Calculated properties

Compound  Space group  Case  Method  Calculated energy band gap [eV]  lab value
cubic Fe(001) surface  Fm-3m, no. 225  5.5 Å film  GGA-PBEsol  0.00  bulk Fe (Im-3m): band gap 0 eV (a metal, no gap)
HfZrN2  P4/mmm  (110) surface, 9.0 Å film  GGA-PBE  0.00  -
monoclinic ordered Mg₀.₆Zn₀.₄O(100) surface  C2/m, no. 12  4.4 Å film  GGA-PBE  0.30  -
Sb  -  film, in (0001) orientation,, about 7 Å thick  LDA  0.00  -
orthorhombic SnMg₃  Cmmm, no. 65  -  GGA-PBE  0.00  -
wurtzite CdO  P63mc  (10-10) surface, 15.7 Å film  PBE+D3(BJ)  0.26  bulk CdO (Fm-3m): optical gap 2.1 eV (mostly optical gaps, may exceed electronic gap)
trigonal ZrPI  P3m1, no. 156  -  HSE06  2.05  -
monoclinic TiHfZrPb₃O₉  Pm, no. 6  -  GGA-PBEsol  2.59  -
trigonal ZnMg₂O₃(10-10) surface  P-3m1, no. 164  5.2 Å film  HSE06@PBE  2.89  -
Hf2ZrS6  C2/m  -  optB88-vdW  0.80  -
YSc4N5  Immm  (010) surface, 4.6 Å film  GGA-PBE  0.52  -
cubic ordered CdTe₀.₇₅S₀.₂₅  P-43m, no. 215  -  HSE06@PBE  1.41  -
BaAl2P2  P63/mmc  (11-20) surface, 6.0 Å film  BLYP  0.23  -
monoclinic CdZnMg₄O₆  Pm, no. 6  -  GGA-PBEsol  2.42  -
ilmenite NbLiO₃(10-11) surface  -  4.3 Å film  HSE06@PBE  5.05  bulk NbLiO3 (R3c): band gap 4.0 eV (approximate value)
HfPtSSe3  Cm  sheet, 2 layers  HSEsol  1.15  -